Calculated properties

compound	space group	lab value	method	remark	formation enthalpy [eV/atom]
orthorhombic Ti2ZrO6	Immm, #71	-	PBEsol	-	-3.09
monoclinic MgBiSbSe4	C2/m, #12	-	r2SCAN	doubtful: it includes the strain energy of another functional's geometry	-0.68
trigonal W2Mo2S5Se3	P3m1, #156	-	SCAN	doubtful: it includes the strain energy of another functional's geometry	-0.78
Pb2Zn2SSe3	Pm	-	PET-OMat-S (machine-learned potential)	-	-0.48
rhombohedral NbW	R-3m, #166	-	PET-OMAD-S (machine-learned potential)	-	-0.02
RuIr3O8	R-3	-	PBE	-	-0.78
tetragonal PtCoB2	I-4m2, #119	-	LDA	-	-0.19
cubic Ni3GaC	Pm-3m, #221	-	PBEsol	-	-0.13
monoclinic Al3PAs2	Cc, #9	-	PET-OMAD-S (machine-learned potential)	-	-0.48
orthorhombic ScSr2TaO6	Pmm2, #25	-	LAK	doubtful: it includes the strain energy of another functional's geometry	-3.49
ZrN	P63/mmc	ZrN (Fm-3m): formation enthalpy = -87 kcal/mol, or -1.89 eV/atom (298 K)	PBEsol	doubtful	-1.76
orthorhombic-I HfO2	Pbca, #61	HfO2 (phase not stated): formation enthalpy = -273.6 kcal/mol (298.15 K, combustion calorimetry)	PBE	doubtful: it includes the strain energy of another functional's geometry	-3.61
trigonal Sn3Si3C4Ge2	P3m1, #156	-	LDA	doubtful: it includes the strain energy of another functional's geometry	0.51
In3Ga3PSb5	Cm	-	PET-OMAD-S (machine-learned potential)	-	-0.11
LaBiFe2O6	R32	-	LDA	doubtful: it includes the strain energy of another functional's geometry	-2.15
Hg3PO4I	P213	-	PBEsol	-	-1.12
cubic RuSi2	Fm-3m, #225	RuSi2 (phase not stated): formation enthalpy = -16 kcal/mol, or -0.231 eV/atom (298 K)	PBEsol	-	-0.30
orthorhombic CaYb	Pmmn, #59	-	PET-OMat-S (machine-learned potential)	doubtful: it relaxed to a cell whose proportions differ from the given one's by over 8%	0.07
rhombohedral NaVSe2	R-3m, #166	-	PBE	-	-0.86
monoclinic KCrP2S7	C2, #5	-	PBE	-	-0.57
Ru2Al3	I4/mmm	-	RPBE	doubtful: it includes the strain energy of another functional's geometry	-0.70
Ba2RuNbO6	P4/mmm	-	LDA	doubtful: it includes the strain energy of another functional's geometry	-2.75
tetragonal Pb3In2O6	I4/mmm, #139	-	PBE	doubtful: it includes the strain energy of another functional's geometry	-1.12
InGa3S4	P3m1	-	PET-MAD-S 1.6+D3(BJ) (machine-learned potential)	-	-0.80